First-principles data

one Co atom coadsorbed with 0.25 monolayer of C on Cu(100) by r2SCAN+rVV10 (remark: this method missed its lab check on metal adatoms; the added element's arrangement is assumed) → energy change on adsorbing an isolated atom on the surface (negative if bound) -3.358 eV